With r2SCAN+rVV10, we obtain for the reaction O-H* + Hf(MeCp)2Me(OMe) → O-Hf(MeCp)2Me* + MeOH (Hf(MeCp)2Me(OMe) = methoxo(methyl)bis(methylcyclopentadienyl)hafnium) on Cu2O(100) with 5.6 bridging OH per nm² (a model of copper's native oxide) (1.43 nm² cell) a length of the new Hf-O bond in the product of 1.98 Å.
With LDA on r2SCAN+rVV10 geometries, we obtain for a shorted capacitor of monoclinic (P21/c) Hf0.5Zr0.5O2 (001) between Ru(0001) electrodes (8 cation planes thick, ordered alloy, clamped to the polar phase's lattice, twofold axis a along the polar phase's long axis, hcp Ru strained to fit the film, abrupt single-domain model) (remark: not checked against measurements; the electrode is strained by up to 5.9%) an out-of-plane electric field in the film (magnitude) of 0.0 MV/cm.
Calculations on V_O in TiN(001)/a-SiO2/TiN(001) with 1.7 additional O/nm² (distance to the outermost electrode plane 5.8 Å, interface 1, in am-SiO2, coordination 2 Si, sheet density 8.6×10¹³ cm⁻²) with LAK (remark: one site in one model) yield a charge state at the electrode's Fermi level of 0.00 e and a number of Bader electrons that the electrode gains from the defect of 0.01.
Calculations on Al(CH3CH(CH2)CH3)(Me-amd)* → Al(CH3CH(CH2)CH3)* + Me-amd* on the Al/Co-terminated CoAl(110) surface (Me-amd: N,N'-dimethylacetamidinate) with RPBE//rev-vdW-DF2 yield an activation barrier from the adsorbed reactant of 0.35 eV.